First-principles data

compound; space group; case; method; remark; surface energy γ [J/m²]
Y₇IrV₈O₃₂(102) surface; I-4; -; r2SCAN; perhaps lowered by a distortion; 0.9
W3Cr5; Amm2; (111) surface, no spin; PBEsol; -; 3.4
Sr3CuGe2; Pnma; (102) surface; r2SCAN+rVV10; -; 0.8
Ti₁₂Sn₃O₂₈(CO₄); C2; (11-2) slab; r2SCAN; perhaps lowered by a distortion; 0.9
C14 TaMn₂(11-22) surface; -; -; r2SCAN; -; 2.5
Ca7BiZr8(BO3)16; P-1; (011) surface; r2SCAN; -; 0.8
MnRh16Pt7; Cm; (10-1) surface; r2SCAN; -; 2.5
Hf₂Ti₃Ge₄(021) surface; Pnma; -; r2SCAN; -; 2.0
Ti₆Mn₅Al(123) surface; Immm; -; r2SCAN; -; 1.8
Nb6InBi; Pm-3; (110) surface; r2SCAN; -; 1.9
SrMg₈Zn₄(101) surface; I4/mmm; -; r2SCAN; -; 0.8
Hf₃Ti₂Sb₃(0001) surface; P6₃/mcm; -; r2SCAN; -; 1.1
half-Heusler YPdBi; F-43m; (110) surface; r2SCAN+rVV10; -; 1.3
LaNi₂Ga₅(001) surface; Immm; NSP calculation; r2SCAN; -; 1.3
RuSi₁₅B₈P₈(100) surface; C2; -; r2SCAN; -; 1.5
Mn4Al11; P-1; (111) surface; r2SCAN; -; 1.5
Ca₃SnTe₄(010) surface; Cmmm; -; r2SCAN+rVV10; -; 0.4
K₂ZnSiO₄(012) surface; Pca2₁; -; r2SCAN; -; 0.7
CaAl₂Si₂(10-11) surface; P-3m1; -; r2SCAN; -; 0.7
Sc₂BiSe(10-14) surface; R-3m; -; r2SCAN; -; 0.5
MnSI(013) surface; Pmmn; -; r2SCAN+rVV10; -; 0.2
Cu3Al4; Ia-3d; (211) surface; r2SCAN; -; 1.2
AgAu₅Ga(001) surface; P4/mmm; -; r2SCAN; -; 0.9
Ag₁₆Cu₈IrP₇Se₃₂(001) surface; P1; -; r2SCAN; -; 0.3
MnSi₂(001) surface; P4/mmm; -; r2SCAN; -; 2.0
Ba₆Sb₃O₂(40-3) surface; C2/m; -; r2SCAN; -; 0.3
Mg₂₇TeSe₂₆(210) surface; Fm-3m; -; r2SCAN; perhaps lowered by a distortion; 0.6
RhIr₄(121) surface; I4/m; -; r2SCAN; -; 2.5
V₃Cr₃C(110) surface; Fd-3m; NSP calculation; r2SCAN; -; 3.4
FeIr₅(111) surface; Cmmm; -; r2SCAN; -; 2.8
FeB-type HfSi(211) surface; -; -; r2SCAN; -; 1.9
Ca₂AuZn₅(100) surface; Cmcm; -; r2SCAN; -; 1.0